Computed values

ZrPd2Ag (Pmmn) was studied in r²SCAN, where its mean Bader basin volume (Zr) equals 13.2 Å³, its mean Bader basin volume (Pd) equals 18.4 Å³ and its mean Bader basin volume (Ag) equals 17.0 Å³.
ScGe (Pnma) was studied in r²SCAN, where its mean Bader basin volume (Sc) equals 12.1 Å³ and its mean Bader basin volume (Ge) equals 26.0 Å³.
In2Au2Sr (I4/mmm) was studied in r²SCAN, where its mean Bader basin volume (Sr) equals 20.3 Å³, its mean Bader basin volume (Au) equals 29.5 Å³ and its mean Bader basin volume (In) equals 22.5 Å³.
Al2CoZr3Hf3 (P-62m) was studied in r²SCAN, where its mean Bader basin volume (Hf) equals 18.4 Å³, its mean Bader basin volume (Zr) equals 18.1 Å³, its mean Bader basin volume (Co) equals 20.9 Å³ and its mean Bader basin volume (Al) equals 24.1 Å³.